Calculated properties

When a substitutional Si impurity at the As site (Si_As) in Pt5ZrAs (space group P4/mmm, tetragonal) (1-in-4 replacement) is calculated with PET-OMat-S (machine-learned potential), the substitution energy is -1.55 eV.

When a substitutional Ge impurity at the In site (Ge_In) (site 2 of 6) in In6NP3As2 (space group Pm, monoclinic) (1-in-12 replacement) is calculated with LDA (remark: doubtful: it includes the strain energy of another functional's geometry), the substitution energy is 0.30 eV.